Calculated properties

CrAlGa2S6 [C2/c, #15] by r2SCAN → mean Bader basin volume (Ga) 12.3 Å³, mean Bader basin volume (Al) 4.6 Å³, mean Bader basin volume (Cr) 9.9 Å³, mean Bader basin volume (S) 24.9 Å³
Zn8Ni3Ca3 [Immm, #71] by r2SCAN → mean Bader charge (Ca) 1.36 e, mean Bader charge (Ni) -0.50 e, mean Bader charge (Zn) -0.32 e
Fe2Rh3 [I4/mmm] by r2SCAN → energy of formation -0.18 eV/atom
NpEr2Cs2Se6 [C2/m, #12] by r2SCAN+rVV10 shifted to the HSE06 gap → refractive index at 589 nm (perpendicular to the ab plane) 2.21, refractive index at 589 nm (along a) 2.43, refractive index at 589 nm (along b) 2.43